DFT results

## hafnium silicate (HfSiO<sub>4</sub>) in I4<sub>1</sub>/amd, La<sub>Hf</sub>-La<sub>Hf</sub> associate, charge -1, spin 1/2, about C2h symmetry, nucleus: O with 1 Si at 1.60 Å, 1 Hf at 2.09 Å and 1 La at 2.50 Å, 2.47 Å from the atom with the most spin, mean of 2 alike
hybrid DFT (HSE06) results
isotropic hyperfine interaction with the oxygen-17 nucleus: -8.83 MHz
anisotropic ¹⁷O hyperfine coupling constant b (A∥ = a + 2b): -19.2 MHz
∫(ρ↑ − ρ↓) dV over the atom's Voronoi cell: 0.111 electrons
integrated s spin density inside the atomic PAW sphere: 0.002 electrons
p-orbital spin population in the atom's PAW sphere: 0.100 electrons

## bixbyite indium oxide, Hg<sub>In</sub>, charge 0, spin 1/2, on the In site with 6 O at a mean 2.19 Å, about C2 symmetry, nucleus: O with 1 Hg at 2.13 Å and 3 In at 2.19 to 2.23 Å, with the most spin, mean of 2 alike
r2SCAN on HSE06 geometries results
remark: in a test radical the isotropic part was over 25% off the all-electron value
isotropic hyperfine interaction with the oxygen-17 nucleus: -51.5 MHz
anisotropic ¹⁷O hyperfine coupling constant b (A∥ = a + 2b): -32.8 MHz